{"compound": "TiRhSn", "space_group": "Cm", "method": "r2SCAN meta-GGA", "centroid of the Ti-projected phonon DOS [cm⁻¹]": 220, "centroid of the Rh-projected phonon DOS [cm⁻¹]": 160, "centroid of the Sn-projected phonon DOS [cm⁻¹]": 147}
{"compound": "B4C", "space_group": "Cm", "system": "at 600 K", "method": "r2SCAN meta-GGA", "frequency at which the normalised accumulated lattice thermal conductivity reaches 50% [cm⁻¹]": 186, "frequency at which the normalised accumulated lattice thermal conductivity reaches 90% [cm⁻¹]": 387}
{"compound": "Tb(HCO2)3", "space_group": "R3m", "system": "electrons", "method": "r²SCAN with spin–orbit coupling", "Seebeck coefficient at 300 K and a carrier concentration of 1e+18 cm⁻³ [uV/K]": -586, "Seebeck coefficient at 300 K and a carrier concentration of 1e+19 cm⁻³ [uV/K]": -389, "Seebeck coefficient at 300 K and a carrier concentration of 1e+20 cm⁻³ [uV/K]": -200, "Seebeck coefficient at 300 K and a carrier concentration of 1e+21 cm⁻³ [uV/K]": -62}
{"compound": "SrAu2O2", "space_group": "I4_1/amd", "method": "r2SCAN meta-GGA", "energy above hull (E_hull) [meV/atom]": 158, "crystal binding energy relative to isolated atoms [eV/atom]": 4.10, "crystal density [g/cm3]": 9.73, "energy of formation including the spin-orbit interaction [eV/atom]": -1.223}
{"compound": "CaFe3O(PO4)3", "space_group": "P2_1/m", "method": "r²SCAN+U", "centroid of the Ca-projected phonon DOS [cm⁻¹]": 191, "centroid of the Fe-projected phonon DOS [cm⁻¹]": 253, "centroid of the P-projected phonon DOS [cm⁻¹]": 643, "centroid of the O-projected phonon DOS [cm⁻¹]": 504}
{"compound": "GdBi2O4Br", "space_group": "P4/mmm", "system": "at 600 K", "method": "r2SCAN meta-GGA", "median v_g (heat carriers, lowest-κ direction) [km/s]": 1.4, "median relaxation time of heat-carrying phonons along the lowest-κ direction [ps]": 22}
{"compound": "sinoite (Si2ON2)", "method": "r2SCAN meta-GGA", "largest linear electro-optic coefficient [pm/V]": 0.54, "maximum electro-optic figure of merit n³r [pm/V]": 3.17, "maximum n³r/ε with ε along the applied field [pm/V]": 0.50}
{"compound": "Au2O3", "space_group": "Fdd2", "method": "r2SCAN meta-GGA", "mean on-site interatomic force constant (IFC) for Au [N/m]": 440, "mean on-site interatomic force constant (IFC) for O [N/m]": 241}
{"compound": "ZnInRhO4", "space_group": "Imma", "method": "r2SCAN meta-GGA", "centroid of the Zn-projected phonon DOS [cm⁻¹]": 173, "centroid of the In-projected phonon DOS [cm⁻¹]": 181, "centroid of the Rh-projected phonon DOS [cm⁻¹]": 253, "centroid of the O-projected phonon DOS [cm⁻¹]": 464}
{"compound": "HoNiSi2", "space_group": "Cmcm", "method": "r2SCAN meta-GGA", "unscreened plasma frequency [eV]": 4.9, "Fermi velocity v_F (rms) [×10⁶ m/s]": 0.65, "total density of states at E_F (spin up + spin down) [per eV per atom]": 0.34, "EPC constant λ": 0.39, "transport e-ph coupling strength (λ_tr)": 0.39, "energy below which phonons contribute 50% of the transport coupling constant λ_tr [meV]": 20}
{"compound": "Cu2InAlTe4", "space_group": "I-4", "method": "r²SCAN+rVV10", "centroid of the Cu-projected phonon DOS [cm⁻¹]": 124, "centroid of the In-projected phonon DOS [cm⁻¹]": 118, "centroid of the Al-projected phonon DOS [cm⁻¹]": 277, "centroid of the Te-projected phonon DOS [cm⁻¹]": 116}
{"compound": "Ce2RhIn8", "space_group": "P4/mmm", "method": "r2SCAN meta-GGA", "mean on-site interatomic force constant (IFC) for Ce [N/m]": 124, "mean on-site interatomic force constant (IFC) for Rh [N/m]": 125, "mean on-site interatomic force constant (IFC) for In [N/m]": 75}